{"compound": "bare Co(0001)", "system": "ordered monolayer of the phosphonic acid C8H19O3P (R-PO(OH)2 → RPO3H* + ½ H2, R = octyl), 3.81 molecules per nm², 1 per cell", "method": "BEEF-vdW on rev-vdW-DF2 geometries", "remark": "this kind of calculation missed its lab check; such changes were mostly too negative", "ΔΦ [eV]": -1.32}
{"compound": "(001) face of bare monoclinic HfO₂", "system": "ordered monolayer of the thiol C12H10S (R-SH → RS* + H*, R = biphenyl-4-yl, H* on a surface anion), 2.53 molecules per nm², 2 per cell", "method": "r2SCAN+rVV10 on rev-vdW-DF2 geometries", "remark": "this kind of calculation missed its lab check; such changes were mostly too negative; includes a rearrangement of the surface", "ΔWF upon coating (vacuum-level offset, band bending not included) [eV]": -0.54}
{"compound": "adsorbate-free W(110) surface", "system": "ordered monolayer of the sulfonic acid C10H5F17O3S (R-SO3H → RSO3* + ½ H2, R = 1H,1H,2H,2H-perfluorodecyl), 2.83 molecules per nm², 1 per cell", "method": "optB88-vdW on rev-vdW-DF2 geometries", "remark": "this kind of calculation missed its lab check; such changes were mostly too negative; noisy by about 0.05 eV", "ΔΦ [eV]": -1.95}
{"compound": "adsorbate-free Cu(100) surface", "system": "ordered monolayer of the phosphonic acid C12H27O3P (R-PO(OH)2 → RPO3H* + ½ H2, R = dodecyl), 5.26 molecules per nm², 2 per cell", "method": "rev-vdW-DF2", "remark": "this kind of calculation missed its lab check; such changes were mostly too negative; a proton has passed between the heads, so the equation gives their average form", "ΔΦ [eV]": -0.86}
{"compound": "H-passivated Ge(100)-2×1 surface with H–Ge–Ge–H dimers", "system": "ordered monolayer of the alkene C14H28 (Ge-H* + R-CH=CH2 → Ge-CH2CH2R*, R = dodecyl), 3.13 molecules per nm², 1 per cell", "method": "rev-vdW-DF2", "remark": "this kind of calculation missed its lab check; such changes were mostly too negative", "ΔWF upon coating (vacuum-level offset, band bending not included) [eV]": -0.68}
{"compound": "adsorbate-free Ta(110) surface", "system": "ordered monolayer of the phosphonic acid C8H19O3P (R-PO(OH)2 → RPO3H* + ½ H2, R = octyl), 4.35 molecules per nm², 1 per cell", "method": "rev-vdW-DF2", "remark": "this kind of calculation missed its lab check; such changes were mostly too negative", "ΔΦ [eV]": -2.48}
{"compound": "clean α-Al₂O₃(0001) surface", "system": "ordered monolayer of the carboxylic acid C13H26O2 (R-COOH → RCOO* + H*, R = dodecyl, H* on a surface anion), 2.56 molecules per nm², 1 per cell", "method": "BEEF-vdW on rev-vdW-DF2 geometries", "remark": "this kind of calculation missed its lab check; such changes were mostly too negative", "ΔWF upon coating (vacuum-level offset, band bending not included) [eV]": -0.15}
{"compound": "adsorbate-free Ag(111) surface", "system": "ordered monolayer of the phosphonic acid C18H39O3P (R-PO(OH)2 → RPO3H* + ½ H2, R = octadecyl), 4.63 molecules per nm², 1 per cell", "method": "BEEF-vdW on rev-vdW-DF2 geometries", "remark": "this kind of calculation missed its lab check; such changes were mostly too negative", "ΔΦ [eV]": -0.56}
{"compound": "(1̄11) face of bare monoclinic ZrO₂", "system": "ordered monolayer of the thiol C6H6S (R-SH → RS* + H*, R = phenyl, H* on a surface anion), 2.25 molecules per nm², 1 per cell", "method": "BEEF-vdW on rev-vdW-DF2 geometries", "remark": "this kind of calculation missed its lab check; such changes were mostly too negative", "ΔWF upon coating (vacuum-level offset, band bending not included) [eV]": -0.43}
{"compound": "adsorbate-free anatase TiO₂(101)", "system": "ordered monolayer of the sulfonic acid C18H38O3S (R-SO3H → RSO3* + H*, R = octadecyl, H* on a surface anion), 2.58 molecules per nm², 1 per cell", "method": "optB88-vdW on rev-vdW-DF2 geometries", "remark": "this kind of calculation missed its lab check; such changes were mostly too negative", "ΔWF upon coating (vacuum-level offset, band bending not included) [eV]": -0.13}
{"compound": "adsorbate-free Mo(110) surface", "system": "ordered monolayer of the alcohol C18H38O (R-OH → RO* + ½ H2, R = octadecyl), 4.77 molecules per nm², 1 per cell", "method": "optB88-vdW on rev-vdW-DF2 geometries", "remark": "this kind of calculation missed its lab check; such changes were mostly too negative; noisy by about 0.05 eV", "ΔΦ [eV]": -2.09}
{"compound": "bare wurtzite ZnO(10-10)", "system": "ordered monolayer of the thiol C12H26S (R-SH → RS* + H*, R = dodecyl, H* on a surface anion), 3.98 molecules per nm², 2 per cell", "method": "rev-vdW-DF2", "remark": "this kind of calculation missed its lab check; such changes were mostly too negative", "ΔWF upon coating (vacuum-level offset, band bending not included) [eV]": -0.73}
{"compound": "adsorbate-free Ru(0001) surface", "system": "ordered monolayer of the alcohol C12H26O (R-OH → RO* + ½ H2, R = dodecyl), 5.29 molecules per nm², 1 per cell", "method": "BEEF-vdW on rev-vdW-DF2 geometries", "remark": "this kind of calculation missed its lab check; such changes were mostly too negative", "ΔΦ [eV]": -2.00}
{"compound": "adsorbate-free Pt(111) surface", "system": "ordered monolayer of the thiol C11H24S (R-SH → RS* + ½ H2, R = undecyl), 5 molecules per nm², 1 per cell", "method": "optB88-vdW on rev-vdW-DF2 geometries", "remark": "this kind of calculation missed its lab check; such changes were mostly too negative; noisy by about 0.05 eV", "ΔΦ [eV]": -2.35}
{"compound": "bare Cu2O(111)", "system": "ordered monolayer of the amine C18H39N (R-NH2 → RNH2*, R = octadecyl), 3.23 molecules per nm², 1 per cell", "method": "optB88-vdW on rev-vdW-DF2 geometries", "remark": "this kind of calculation missed its lab check; such changes were mostly too negative; a non-stoichiometric surface may be more stable; includes a rearrangement of the surface", "ΔWF upon coating (vacuum-level offset, band bending not included) [eV]": -2.47}
{"compound": "H-passivated Si(100)-2×1 surface with H–Si–Si–H dimers", "system": "ordered monolayer of the alkyne C8H6 (Si-H* + R-C≡CH → Si-CH=CHR*, R = phenyl), 3.38 molecules per nm², 2 per cell", "method": "BEEF-vdW on rev-vdW-DF2 geometries", "remark": "this kind of calculation missed its lab check; such changes were mostly too negative", "ΔWF upon coating (vacuum-level offset, band bending not included) [eV]": -0.88}